First-principles data

interstitial hydrogen in amorphous indium titanium oxide (In:Ti = 5:1), number of atoms: 155, sample index: 5 by r²SCAN + transition-state theory (remark: a learned potential made the glass; not checked against measurements) -> hydrogen/deuterium diffusion coefficient ratio, D_H/D_D, at 100 °C 1.8, hydrogen/deuterium diffusion coefficient ratio, D_H/D_D, at 200 °C 1.6, hydrogen/deuterium diffusion coefficient ratio, D_H/D_D, at 300 °C 1.5, hydrogen/deuterium diffusion coefficient ratio, D_H/D_D, at 400 °C 1.4
a-InGaO (In:Ga = 1:5), Ga atom (bonded to 4 O; 2.90 Å from the defect) at interstitial H (charge -1; as H on metal; nearest metals Ga at 1.6 Å, Ga at 2.9 Å, In at 3.4 Å, In at 3.4 Å and Ga at 3.5 Å) by LAK on r²SCAN geometries (remark: such values missed their lab check; a learned potential made the glass; usually not the lowest form at this charge) -> C_Q(⁷¹Ga) -16.9 MHz
GaN, complex of a B dopant on a Ga site and a Be dopant on a Ga site, total spin moment of 1 μB in the 0 charge state and 0 μB in the -1 charge state by DFT-r2SCAN (remark: the pair isn't bound at some charges; such values missed their lab check) -> effective harmonic phonon energy of the q = 0 potential energy curve in the 0/-1 configuration coordinate diagram 38 meV, energy released on relaxing charge state -1 from the equilibrium geometry of charge state 0 to its own 0.95 eV, electron–phonon coupling strength (Huang–Rhys factor) in charge state -1, from the geometry of charge state 0 21, effective harmonic phonon energy of the q = -1 potential energy curve in the 0/-1 configuration coordinate diagram 41 meV, emission bandwidth at 0 K for electron capture by a center of charge 0 0.42 eV
gas-phase oxidative addition Ir(hfac)(CO)2 + NH3 -> IrH(hfac)(NH2)(CO)2 (hfac = hexafluoroacetylacetonate), hfac: hexafluoroacetylacetonate by transition-state theory with Eckart tunneling on ωB97M-V//ωB97X-D3(BJ) (remark: this method missed its lab check on rates; may be far slower at low pressure) -> decadic logarithm of the reaction rate constant in cm³ per molecule per second at 100 °C in the high-pressure limit -32.3, decadic logarithm of the reaction rate constant in cm³ per molecule per second at 200 °C in the high-pressure limit -28.3, decadic logarithm of the reaction rate constant in cm³ per molecule per second at 300 °C in the high-pressure limit -25.6, decadic logarithm of the reaction rate constant in cm³ per molecule per second at 400 °C in the high-pressure limit -23.6
hydroxylated α-Al2O3(1-102) slab bearing 4.1 terminal and 4.1 bridged OH per square nanometer of surface, band of the O-H stretch of OH bonded to Al and Hf (the lower in wavenumber of 2 such; one mode per cell) at the reacting site after the step O-H* + HfCl4 → O-HfCl3* + HCl, A_cell = 1.2 nm² by DFT-PBEsol (remark: not checked against measurements; the product may have lower forms; rough, from few k-points) -> IR intensity per cell summed over both in-plane directions 120 km/mol
the gas-phase reaction HfCpCl3 + Si(OH)(OSiH3)3 → Hf(OH)Cl3 + Si(OSiH3)3(cyclo[CHCHCHCHCH]), second reactant: a molecular model of a lone silanol; surface modeled: silica by transition-state theory with Eckart tunneling on r²SCAN-D4//ωB97X-D3(BJ) (remark: not checked against measurements; another of the model's groups binds in the highest saddle, which may lie too low) -> decadic logarithm of the reaction rate constant in cm³ per molecule per second at 100 °C in the high-pressure limit -34.6, decadic logarithm of the reaction rate constant in cm³ per molecule per second at 200 °C in the high-pressure limit -31.3, decadic logarithm of the reaction rate constant in cm³ per molecule per second at 300 °C in the high-pressure limit -29.0, decadic logarithm of the reaction rate constant in cm³ per molecule per second at 400 °C in the high-pressure limit -27.4
interstitial hydrogen near the SiO2-on-Si0.5Ge0.5(001) interface, Si0.5Ge0.5 strained to Si, 0.6 Å into the amorphous SiO2 from interface 1, bonded to 1 Si at charge +1, bonded to 1 Si at charge -1, Fermi level at the VBM of Si0.5Ge0.5, against H2 molecules by HISS (remark: one site in one model; includes a wider rearrangement of the stack; not checked against measurements) -> E_f (q = +1) -0.26 eV
N-covered Ru(10-10) at a coverage of 6.5 N atoms/nm², starting from the clean surface, A = 0.92 nm² per surface cell by r²SCAN+rVV10 (remark: r2SCAN+rVV10's magnetism here may be an artefact) -> mean Bader charge before modification of surface Ru bonded to 1 N of the added atoms -0.04 e, ⟨q_Bader⟩ after modification, surface Ru coordinated by 1 added N 0.27 e, pre-modification average Ru–Ru back-bond distance (bonds that remain unbroken) at surface Ru sites that bind 1 added N 2.637 Å, avg. Ru-Ru back bond length, modified surface, intact bonds, surface Ru with 1 added N 2.660 Å
monoclinic HfO2, complex of an Y dopant on a Hf site and an O vacancy, at the O site with 3 Hf neighbors (average distance 2.08 Å), spin moment 1 μB in the 0 charge state and 0 μB in the -1 charge state by HISS (remark: such values missed their lab check) -> E_em for electron capture at q = 0 (vertical, if radiative) 0.42 eV, vertical optical ionization energy, electron to the conduction band, initial charge state -1 2.40 eV
amorphous-phase InGaZnO4, In atom (bonded to 6 O; 2.69 Å from the defect) at interstitial H (charge +1; as a hydroxyl; nearest metals Ga at 2.6 Å, In at 2.7 Å, In at 2.7 Å, Ga at 3.0 Å and Zn at 3.4 Å) by HSE06 on r²SCAN geometries (remark: such values missed their lab check, which had only other elements; a learned potential made the glass; includes a lasting rearrangement of the glass) -> ¹¹⁵In quadrupole coupling C_Q (eQV_zz/h) -262 MHz
oxygen interstitial defect in amorphous In-Ga-Zn oxide of metal composition In:Ga:Zn = 1:2:1, at a site where it rests at charge 0 as a peroxide ion, with O bonded to In at 2.11 Å, In at 2.21 Å, and O bonded to Zn at 2.03 Å, Zn at 2.21 Å, In at 2.25 Å by DFT-HSE06 (remark: a learned potential made the glass; not checked against measurements, and a related check on crystals missed; a single hole may be bound too weakly; one site in one model) -> effective correlation energy U_eff -1.31 eV
tetragonal SrTiO3 [I4/mcm], Ru on Ti's site, net spin 2 μB at charge 0 and 1 μB at charge -1 by HISS + one-dimensional multiphonon theory with HSE06 coupling (remark: the carrier changes its orbital on the way; depends on the cell's size; may include a distortion of the host itself; from an extrapolated curve; other routes probably dominate; such values missed their lab check badly, and real capture can be far faster) -> hole-capture cross section of the -1 charge state at 300 K, direct multiphonon process 4.2e-22 cm²